Simulation summary

SF6 adsorbed on clean Si(100)-(2×2), primitive cell, buckled dimers, coverage 0.85 per nm², reacted: split into SF3 (on Si) and 3 × F (on Si), 3 S-F bonds opened by r2SCAN+rVV10 (remark: this method missed its lab check; other products may be lower) -> reactive adsorption energy from the gas (negative if exothermic) -8.92 eV
CO adsorbed on dried amorphous SiO2, with strained, exposed Si and 1.4 free OH per nm², coverage 0.69 per nm², reacted: its C on 1 O and 1 Si, inserted into a surface bond, and in the surface 1 Si-O bond opened by RPBE-D3//r2SCAN+rVV10 (remark: the same calculation in r2SCAN+rVV10 missed its lab check; one small patch, and a learned potential made the glass; the surface is metastable, as it has a lower form; other products may be lower) -> reactive adsorption energy from the gas (negative if exothermic) -0.57 eV
Si2H6 on Ir(111) with one fcc-hollow O per four surface Ir atoms in a (2×2) arrangement, coverage 0.98 per nm², reacted: split into SiOH (with O from the surface, on Ir), 4 × H (on Ir) and SiH (on Ir and O), 4 Si-H and 1 Si-Si bonds opened by rev-vdW-DF2 (remark: not checked against measurements) -> reactive adsorption energy from the gas (negative if exothermic) -6.46 eV
GaMe3 adsorbed on bare β-Si3N4(0001), coverage 0.67 per nm², reacted: split into Ga (on N) and 3 × CH3 (on Si), 3 Ga-C bonds opened by rev-vdW-DF2//r2SCAN+rVV10 (remark: not checked against measurements; the surface is metastable, as it has a lower form) -> reactive adsorption energy from the gas (negative if exothermic) -6.53 eV
acetic acid adsorbed on bare monoclinic HfO2(001), coverage 0.95 per nm², reacted: split into C2H3O (on Hf and O) and OH (on Hf), 1 C-O bond opened by RPBE-D3//r2SCAN+rVV10 (remark: the surface is metastable, as it has a lower form; other products may be lower) -> reactive adsorption energy from the gas (negative if exothermic) -2.60 eV
S adatom on amorphous Al2O3 with 7.2 OH/nm², coverage 0.90 per nm², reacted: SOH (with OH from the surface, on Al) by HSE06-D3//r2SCAN+rVV10 (remark: not checked against measurements; one small patch, and a learned potential made the glass; the surface is metastable, as it has a lower form; other products may be lower) -> reactive adsorption energy from the gas (negative if exothermic) -1.69 eV
HCl on Ge(100)-(2×1) bearing an OH–H pair on every dimer in the same-side (non-alternating) arrangement along the row, coverage 0.78 per nm², reacted: split into Cl (on Ge) and OH2 (with OH from the surface, unbound), 1 Cl-H bond opened by rev-vdW-DF2//r2SCAN+rVV10 (remark: not checked against measurements; other products may be lower) -> reactive adsorption energy from the gas (negative if exothermic) -1.19 eV
Ti(OiPr)4 adsorbed on bare anatase TiO2(101), coverage 0.52 per nm², reacted: split into TiC9H21O3 (on O and Ti) and C3H7O (on Ti), 1 Ti-O bond opened by RPBE-D3//r2SCAN+rVV10 (remark: not checked against measurements; other products may be lower) -> reactive adsorption energy from the gas (negative if exothermic) -2.41 eV